Simulation summary

HSE run on N2 Na1 P1 (R3̄m, rhombohedral) finished: calculated band gap = 4.95 eV